{"formula": "Ba8Rh3Pt", "sg": "R-3m, No. 166", "xc": "r2SCAN+rVV10", "shear elastic modulus [GPa]": 6.6, "Young's modulus [GPa]": 17.0, "Poisson ratio": 0.28, "calculated density [g/cc]": 5.35, "bulk modulus (K) [GPa]": 10.1, "elastic anisotropy index Aᵁ": 2.3}
{"formula": "Ni2Pt8Au", "sg": "C2/m, No. 12", "xc": "r2SCAN + SOC", "m_orb(Ni) for M ∥ b [μB]": -0.008, "m_orb(Au) for M ∥ b [μB]": 0.000, "orbital moment μL of Ni for spins parallel to [0.08 0 1] [μB]": 0.005, "orbital moment μL of Au for spins parallel to [0.08 0 1] [μB]": 0.004}
{"formula": "Co2IrPt", "sg": "R-3m", "xc": "r2SCAN", "ωp [eV]": 6.51, "Fermi velocity vF (rms) [×10⁵ m/s]": 4.57, "resistivity–mean free path product (ρλ) [×10⁻¹⁶ Ω m²]": 6.57, "minimum plasma frequency [eV]": 4.51, "largest intraband plasma frequency [eV]": 7.31, "figure of merit ρλ along the optimal transport axis [×10⁻¹⁶ Ω m²]": 5.45}
{"formula": "CaMn6Ge6", "sg": "Immm, No. 71", "xc": "r2SCAN", "per-atom electron population of the occupied Mn(3d) states": 5.7, "barycentre of the filled part of the Mn 3d band referenced to the Fermi energy [eV]": -2.77, "per-atom electron population of the occupied Ge(4s) states": 1.5, "barycentre of the filled part of the Ge 4s band referenced to the Fermi energy [eV]": -8.97, "per-atom electron population of the occupied Ge(4p) states": 3.2, "barycentre of the filled part of the Ge 4p band referenced to the Fermi energy [eV]": -3.39}
{"formula": "Na2OsO5(O2)", "sg": "P21, No. 4", "xc": "r2SCAN", "energy above hull (E_hull) [meV per atom]": 33, "cohesive energy per atom [eV per atom]": 4.12, "calculated density [g/cc]": 3.51, "energy of formation including the spin-orbit interaction [eV per atom]": -1.099}
{"formula": "Sc4Ag3Al", "sg": "P4/mmm, No. 123", "xc": "r2SCAN", "L* (CIELAB colour)": 74, "a* value": 4, "b* (CIELAB color)": 3, "C* value in CIELAB color space": 5}
{"formula": "ZnAlCrS4", "sg": "Imma, No. 74", "xc": "r2SCAN", "elastic stiffness C11 [GPa]": 171, "elastic stiffness C12 [GPa]": 42.1, "elastic stiffness C13 [GPa]": 71.9, "elastic stiffness C22 [GPa]": 171, "elastic stiffness C23 [GPa]": 72.1, "elastic stiffness C33 [GPa]": 142}
{"formula": "sodium iron double molybdate", "sg": "C2/c, No. 15", "xc": "r2SCAN+U", "elastic stiffness C44 [GPa]": 24.5, "elastic stiffness C55 [GPa]": 18.6, "elastic stiffness C66 [GPa]": 24.0, "elastic stiffness C15 [GPa]": -4.6, "elastic stiffness C25 [GPa]": -8.4, "elastic stiffness C35 [GPa]": -8.3}
{"formula": "BaAg2TiF8", "sg": "P2/m, No. 10", "xc": "r2SCAN", "elastic stiffness C44 [GPa]": 9.8, "elastic stiffness C55 [GPa]": 11.4, "elastic stiffness C66 [GPa]": 9.6, "elastic stiffness C15 [GPa]": -9.4, "elastic stiffness C25 [GPa]": -4.1, "elastic stiffness C35 [GPa]": -12.6}
{"formula": "TaOBr2Cl", "sg": "C2/m, No. 12", "xc": "HSE06", "computed bandgap [eV]": 3.46}
{"formula": "FeRhPt6", "sg": "P4/mmm, No. 123", "xc": "r2SCAN + SOC", "magnetocrystalline anisotropy constant [MJ/m³]": -0.0089, "MCA energy [meV per magnetic atom]": -0.0066, "magnetic polarization J (spin only) [T]": 0.66}
{"formula": "HfTaCr4", "sg": "F-43m, No. 216", "xc": "r2SCAN", "real part of the relative permittivity at 633 nm": 2.9, "imaginary permittivity ε″ at 633 nm": 50}